Calculated properties

hexagonal La-Sc-Zn compound LaScZn4 [P6/mmm, no. 191]
functional: SOGGA11
volume per atom: 21.6 A^3/atom